GaS [R3̄m]; LDA; lowest Γ-point phonon frequency excluding acoustic modes (imaginary reported as negative) 72.91 cm-1
CdHgZn₂S₄ [P3m1], +2.4% biaxial strain in the (0001) plane; Stillinger-Weber (force field); cell volume per atom 22.8 Å³ per atom
CuGaSe2 [P4/mmm]; r²SCAN; D(E) averaged from about 0.2 eV below to about 0.2 eV above EF 0.400 states/eV per atom; mean magnitude of the group velocity on the Fermi surface 7.373 10⁵ m/s
GeSiN₂O [Cm]; PBE; cell volume per atom 13.2 Å³ per atom